Relaxed structures from a DFT study of one S atom on free-standing monolayer h-BN with a four-atom hole (one N and its three neighbours) whose 6 rim atoms are replaced by O

They can include metastable forms, forms that only their symmetry keeps from distorting, and reference structures, such as a clean host or a free molecule. Many lattices were held, and may come from another functional. Learned potentials proposed many of the starting structures, and made any amorphous part.

A sheet (33 B, 29 N, 6 O and 1 S atoms), relaxed in r2SCAN+rVV10:
69
Lattice="14.9898 0 0 -7.4949 12.9816 0 0 0 14" pbc="T T F"
B 3.705 0.668 6.009
N 3.678 2.125 6.005
N 11.295 2.136 6.049
N 6.224 2.159 6.037
O -1.208 2.255 5.985
O 1.198 2.254 5.981
B -0.005 2.92 5.988
B 2.431 2.878 5.998
B 4.953 2.86 6.02
B 7.489 2.879 6.04
B 10.023 2.864 6.041
B 12.547 2.879 6.011
N -2.493 4.327 6.002
N 2.488 4.327 6.012
N 4.982 4.314 6.023
N 7.49 4.324 6.025
N 9.999 4.315 6.016
N -0.002 4.358 5.998
B 3.74 5.044 6.029
B 6.239 5.044 6.03
B 8.744 5.043 6.019
B 11.245 5.042 6.01
B -1.252 5.063 6.003
B 1.249 5.065 6.013
N -1.25 6.499 6.017
N 1.252 6.502 6.036
N 6.249 6.501 6.045
N 8.74 6.496 6.018
N 11.241 6.488 6.011
B -2.499 7.21 6.019
B 0 7.218 6.041
B 7.499 7.235 6.04
B 9.994 7.211 6.016
N -2.492 8.648 6.028
N -4.991 8.655 6.016
B -3.734 9.365 6.023
B 8.779 9.423 6.023
O -6.148 10.803 5.99
N -3.726 10.8 6.026
B -4.968 11.518 6.003
B -2.488 11.532 6.042
O -4.949 12.891 5.989
N -2.51 12.973 6.035
N 7.487 0.002 6.095
B 6.234 0.718 6.055
B 8.742 0.72 6.114
B 11.264 0.684 6.146
N 8.751 2.162 6.062
N 3.749 6.491 6.056
B 2.5 7.217 6.07
B 4.996 7.214 6.076
N 0.001 8.656 6.072
N 2.497 8.656 6.126
N 4.996 8.664 6.135
N 7.504 8.707 6.057
B -1.245 9.374 6.055
B 1.246 9.377 6.119
N -1.245 10.815 6.065
N 1.24 10.817 6.145
B -0.002 11.541 6.101
B 3.734 9.383 6.206
B 6.236 9.364 6.163
O 6.211 10.818 6.223
B 2.484 11.536 6.224
O 4.921 12.926 6.211
N 2.492 12.98 6.186
N 3.717 10.807 6.326
B 4.933 11.58 6.514
S 6.222 11.112 8.019

A sheet (33 B, 29 N, 6 O and 1 S atoms), relaxed in r2SCAN+rVV10:
69
Lattice="14.9898 0 0 -7.4949 12.9816 0 0 0 14" pbc="T T F"
N -0.006 4.357 5.949
B -1.255 5.067 5.942
N -1.251 6.504 5.926
N 1.249 6.499 5.939
B -2.501 7.215 5.941
B -0.001 7.22 5.931
N -2.492 8.653 5.946
N 0.002 8.66 5.939
B 3.708 0.67 6.004
B 6.238 0.72 6.035
N 3.678 2.126 6.004
N 6.226 2.161 6.047
O -1.215 2.257 5.99
O 1.193 2.252 5.981
B -0.01 2.92 5.974
B 2.429 2.876 5.986
B 4.954 2.861 6.02
B 12.54 2.89 6.027
N -2.495 4.335 5.965
N 2.485 4.324 5.973
N 4.982 4.313 6.012
N 7.491 4.326 6.037
N 9.998 4.323 6.011
B 3.738 5.04 5.987
B 6.239 5.045 6.023
B 8.743 5.05 6.016
B 1.246 5.062 5.951
B 11.242 5.05 5.978
N -3.751 6.495 5.96
N 3.746 6.487 5.982
N 6.248 6.5 6.021
N 8.738 6.503 6.004
B 2.497 7.21 5.961
B 4.995 7.209 6.012
B 7.495 7.245 6.023
B 9.99 7.218 5.983
N -4.994 8.663 5.986
N 2.494 8.651 5.973
N 4.993 8.655 6.038
N 7.499 8.716 6.044
B -3.736 9.369 5.969
B -1.245 9.378 5.952
B 1.248 9.38 5.971
B 3.736 9.362 6.023
B 8.771 9.43 6.015
O -6.148 10.811 6.005
N -3.724 10.804 5.981
N -1.241 10.818 5.979
N 1.247 10.821 6.015
B -4.968 11.521 5.995
B -2.486 11.535 5.989
B 0.001 11.545 6.017
O -4.947 12.894 5.998
N -2.506 12.976 6.009
N 7.494 0.004 6.052
B 8.749 0.721 6.12
N 8.754 2.165 6.109
N 11.296 2.152 6.115
B 7.492 2.881 6.065
B 10.025 2.873 6.076
B 6.228 9.402 6.088
N 3.727 10.804 6.071
B 2.484 11.547 6.099
O 6.157 10.787 6.177
B 4.979 11.448 6.205
N 2.499 12.977 6.195
O 5.014 12.891 6.273
B 11.24 0.721 6.418
S 12.387 0.167 8.074

A sheet (33 B, 29 N, 6 O and 1 S atoms, net moment 2 μB), relaxed in r2SCAN+rVV10:
69
Lattice="14.9898 0 0 -7.4949 12.9816 0 0 0 14" pbc="T T F"
O -6.147 10.816 5.828
O -4.944 12.899 5.827
B 3.708 0.674 5.903
N 3.68 2.13 5.935
N 6.226 2.165 5.947
B 4.955 2.866 5.944
B 7.49 2.885 5.949
N 4.982 4.319 5.949
N 7.49 4.331 5.939
B 6.239 5.053 5.942
B 8.742 5.053 5.941
N 6.247 6.508 5.938
N 8.734 6.508 5.934
B 9.988 7.221 5.948
B 7.491 7.258 5.927
N -4.998 8.665 5.931
N 7.491 8.731 5.912
B 6.217 9.435 5.935
B 8.766 9.434 5.89
N -3.726 10.806 5.941
O 6.141 10.819 5.939
B -4.968 11.525 5.871
B 4.96 11.528 5.95
O 4.936 12.9 5.913
N -2.507 12.978 5.946
N 7.49 0.005 5.99
B 6.236 0.723 5.963
B 8.745 0.723 5.98
B 11.274 0.675 5.952
N 11.3 2.131 5.953
N 8.754 2.165 5.958
O -1.207 2.256 5.973
O 1.196 2.253 6
B -0.007 2.923 5.994
B 2.433 2.88 5.972
B 10.026 2.866 5.955
B 12.548 2.881 5.969
N -2.495 4.328 5.983
N 2.485 4.327 5.983
N 9.998 4.319 5.952
N -0.005 4.358 6.006
B 3.739 5.047 5.969
B 11.242 5.047 5.969
B -1.256 5.065 6.002
B 1.246 5.064 6.005
N -1.255 6.501 6.013
N 1.246 6.501 6.019
N 3.745 6.493 5.979
N 11.236 6.493 5.974
B -2.504 7.214 5.997
B -0.004 7.218 6.026
B 2.495 7.214 6.007
B 4.994 7.221 5.958
N -2.497 8.653 5.999
N -0.004 8.657 6.037
N 2.489 8.653 6.017
N 4.99 8.666 5.961
B -3.74 9.371 5.958
B -1.251 9.377 6.018
B 1.242 9.377 6.03
B 3.732 9.371 5.993
N -1.246 10.818 6.007
N 1.238 10.819 6.024
N 3.718 10.807 5.992
B -2.49 11.536 5.967
B -0.005 11.544 6.01
B 2.481 11.537 6.002
N 2.499 12.979 5.985
S -7.283 12.772 8.173

A sheet (33 B, 29 N, 6 O and 1 S atoms, net moment 2 μB), relaxed in r2SCAN+rVV10:
69
Lattice="14.9898 0 0 -7.4949 12.9816 0 0 0 14" pbc="T T F"
S 7.584 12.567 5.819
O -1.198 2.247 8.03
O 1.205 2.246 8.022
B 0.003 2.916 8.033
N 0.004 4.351 8.048
B 3.715 0.666 8.125
B 6.244 0.714 8.103
B 8.754 0.714 8.102
B 11.282 0.666 8.116
N 3.688 2.122 8.094
N 11.309 2.122 8.091
N 6.235 2.156 8.104
N 8.762 2.156 8.102
B 2.441 2.873 8.061
B 4.963 2.858 8.097
B 7.499 2.876 8.103
B 10.034 2.858 8.094
B 12.556 2.873 8.061
N -2.487 4.32 8.063
N 2.494 4.32 8.066
N 4.991 4.31 8.094
N 7.499 4.322 8.104
N 10.006 4.31 8.092
B 3.747 5.039 8.084
B 6.247 5.044 8.103
B 8.75 5.044 8.102
B 11.25 5.039 8.081
B -1.247 5.057 8.057
B 1.255 5.057 8.058
N -1.247 6.493 8.065
N 1.255 6.493 8.067
N 3.753 6.484 8.09
N 6.255 6.499 8.11
N 8.743 6.499 8.11
N 11.244 6.484 8.087
B -2.496 7.206 8.08
B 0.004 7.21 8.069
B 2.504 7.206 8.081
B 5.002 7.212 8.104
B 7.499 7.249 8.118
B 9.996 7.212 8.105
N -2.489 8.644 8.09
N 0.004 8.649 8.079
N 2.497 8.644 8.089
N -4.99 8.656 8.119
N 4.998 8.657 8.111
N 7.499 8.721 8.134
B -3.733 9.362 8.108
B -1.243 9.369 8.087
B 1.25 9.369 8.087
B 3.74 9.363 8.101
B 6.225 9.425 8.128
B 8.773 9.425 8.145
N -3.719 10.798 8.116
N -1.239 10.81 8.096
N 1.246 10.81 8.096
N 3.727 10.799 8.106
O 6.15 10.809 8.137
B -2.482 11.528 8.107
B 0.004 11.535 8.097
B 2.49 11.529 8.103
B 4.969 11.519 8.129
N -2.5 12.97 8.111
N 0.004 12.978 8.101
N 2.507 12.97 8.106
O -6.141 10.807 8.181
B -4.961 11.517 8.154
O -4.939 12.891 8.174
O 4.946 12.892 8.154
